DFT results

| Formula | Space group | Theory | Result |
|---|---|---|---|
| Ca5PoSe4 | I4/m, #87 | r2SCAN+rVV10 shifted to the HSE06 gap | refractive index extrapolated to infinite wavelength 2.32; high-frequency dielectric constant 5.40; refractive index at a wavelength of 589 nm 2.46; birefringence Δn at long wavelengths 0.001; 589 nm birefringence 0.003; Abbe coefficient 13 |
| Tl2U2O7 | C2/m | r2SCAN shifted to the HSE06 gap + SOC | refractive index extrapolated to infinite wavelength 2.11; high-frequency dielectric constant 4.44; refractive index at a wavelength of 589 nm 2.19; birefringence Δn at long wavelengths 0.169; 589 nm birefringence 0.173; lowest photon energy with direct absorption coefficient α_dir ≥ 1 μm⁻¹ 2.88 eV |
| C14H16Ag2F6N6O8S2 | C2/m, #12 | r2SCAN+rVV10 | volume per atom 10.8 Å^3/atom |
| Ba5Bi2OSe | P4/mmm, #123 | r2SCAN+rVV10 | conduction-band density-of-states effective mass 0.33 m_0; effective DOS Nc (T = 300 K) 4.7e+18 cm⁻³; energy difference between the first and second conduction bands 0.27 eV; hole effective mass 0.31 m_0; mh* (DOS) 0.75 m_0; VB effective density of states at 300 K 1.6e+19 cm⁻³ |
| GaRuF6 | R-3, #148 | r2SCAN | magnetic moment on the ruthenium atom 0.66 μB |
| K2CoI5 | I4mm, #107 | r2SCAN+U+rVV10 | magnetic moment on the cobalt atom 2.41 μB |
| Hf4CTe5 | C2/m | r2SCAN | real part ε1 of the complex permittivity for 633 nm light 9.0; ε″(633 nm) 7.8 |
| Sr2MnCrO6 | Fm-3m, #225 | r2SCAN+U | Mn–O nearest-neighbor distance 1.89 Å; Cr–O nearest-neighbor distance 1.91 Å; Sr–O nearest-neighbor distance 2.69 Å |
| K2LiNiBr6 | R-3m, #166 | r2SCAN+U+rVV10 | plasma frequency 1.30 eV; √⟨v_F²⟩ 2.65 ×10⁵ m/s; bulk resistivity × electron mean free path 82.1 ×10⁻¹⁶ Ω m²; ωp,min 0.20 eV; highest plasma frequency ωp in any direction 1.59 eV; ρ0λ along the best axis 55.8 ×10⁻¹⁶ Ω m² |
| Gd5O4(TeO3)2Br3 | C2/m, #12 | r2SCAN | Te-site Vzz -48.1 ×10²¹ V/m²; tellurium electric field gradient (EFG) asymmetry parameter 0.17 |
| Rb2KCd2Cl7 | I4/mmm, #139 | r2SCAN+rVV10 shifted to the HSE06 gap | lowest photon energy with direct absorption coefficient α_dir ≥ 1 μm⁻¹ 4.58 eV; computed energy difference ΔE (absorption onset minus band gap) 0.66 eV; lowest photon energy with direct absorption coefficient α_dir ≥ 10 μm⁻¹ 6.06 eV; coefficient of direct absorption for 589 nm light 0.00 per μm; maximum theoretical PV efficiency for a 0.5-micrometer-thick absorber (direct absorption only) 0.0 % |
| NbS | Cm, #8 | r2SCAN | Im ε_inter at ħω = 3 eV 17; Im ε_inter at ħω = 5 eV 8.8 |
| Ag2PdAuCl8 | P-1, #2 | r2SCAN+rVV10 | size of the spin moment per silver atom with spin-orbit interaction included 0.16 μB; net spin magnetisation including spin-orbit coupling 0.96 μB per formula unit |
| Fe4Ir2AlSi | P-4m2, #115 | r2SCAN | position of the reflectivity dip 420 nm; reflectance R(λ_dip) 42 % |
| Y6Pd5Zn | Cmmm, #65 | r2SCAN | volume per atom 21.6 Å^3/atom |
| Sc3ZrRh4 | R-3m | r2SCAN | volume per atom 16.9 Å^3/atom |
| Ag2ZnGeTe4 | I-42m, #121 | r2SCAN+rVV10 | rigidity modulus 15.3 GPa; Young modulus 41.6 GPa; Poisson's coefficient ν 0.36; calculated density 5.97 g/cm3; K 48.4 GPa; elastic anisotropy (universal index) 0.78 |
| Pd3Pt3Ge2 | Pmmm, #47 | r2SCAN | CIE 1976 lightness 84; a* 0.00; b* (CIELAB color) -1; C* 1 |
| CsCdVBr6 | C2, #5 | r2SCAN+U+rVV10 | ΔE to next VB (same spin) 0.04 eV |
| CaYAgS3 | C2/m | r2SCAN | stiffness coefficient c46 1.0 GPa |
| RbLiBeTe2 | I-4m2 | r2SCAN+rVV10 shifted to the HSE06 gap | refractive index extrapolated to infinite wavelength 2.32; high-frequency dielectric constant 5.40; refractive index at a wavelength of 589 nm 2.46; birefringence Δn at long wavelengths 0.043; 589 nm birefringence 0.061; Abbe coefficient 12 |
| SrInGa | Imm2, #44 | r2SCAN | Fermi-level density of states 0.21 per eV per atom |
| HgCrNpO6 | C2/c, #15 | r2SCAN | hole eff. mass (21° from [101]) 1.1 m_0; b-axis hole effective mass 3.2 m_0; hole eff. mass (11° from [10−1]) 5.0 m_0 |
| YZnAsO | P4/nmm, #129 | r2SCAN | mean Bader atomic volume of yttrium 13.9 Å3; mean Bader atomic volume of zinc 13.6 Å3; mean Bader atomic volume of arsenic 28.2 Å3; mean Bader atomic volume of oxygen 13.1 Å3 |
| EuYSi2O7 | C2, #5 | r2SCAN | Si–O nearest-neighbor distance 1.62 Å; Y–O nearest-neighbor distance 2.25 Å; Eu–O nearest-neighbor distance 2.29 Å |
| HfZr2Pd4Sb4 | I-42m, #121 | r2SCAN | avg. Bader charge (Hf) 1.77 e; avg. Bader charge (Zr) 1.69 e; avg. Bader charge (Pd) -1.01 e; avg. Bader charge (Sb) -0.28 e |
| Sr2Rh2Ge | Fdd2, #43 | r2SCAN | unscreened intraband plasma energy 2.55 eV; lowest bare plasma energy over all polarisations 1.75 eV; position of the lowest plasmon resonance 10.99 eV; total solar absorptance of an opaque surface 50 %; fraction of daylight transmitted by a 10-nm-thick film 34 %; hyperbolic spectral bandwidth Δ(ħω) 0.00 eV |
| Mg2CoRuSb2 | Ibam, #72 | r2SCAN | number of electrons in occupied 5p states per Sb atom 4.0; DOS-weighted average of E − EF over occupied Sb 5p states -3.78 eV |
| AgIrI4 | C2/m | r2SCAN+rVV10 | E_above_hull 42 meV/atom; cohesive energy per atom 2.94 eV per atom; calculated density 7.23 g/cm3; formation enthalpy with spin-orbit coupling -0.159 eV per atom |
| TaV5C6 | C2/m | r2SCAN | plasma frequency 3.81 eV; √⟨v_F²⟩ 3.61 ×10⁵ m/s; bulk resistivity × electron mean free path 13.0 ×10⁻¹⁶ Ω m²; ωp,min 3.65 eV; highest plasma frequency ωp in any direction 4.06 eV; ρ0λ along the best axis 11.7 ×10⁻¹⁶ Ω m² |
| NiPt9Cu2 | P4/mmm, #123 | r2SCAN | Ni–Pt nearest-neighbor distance 2.72 Å; nearest-neighbour spacing d(Pt–Pt) 2.72 Å; Pt–Cu nearest-neighbor distance 2.73 Å |
| Ba3Cu2Fe2O5Se2 | I4/mmm, #139 | r2SCAN | Neel temperature 565 K; T_ord (mean field) 1270 K; TCW -1440 K; width of the magnon spectrum 134 meV; maximum spin-wave velocity 47 km/s |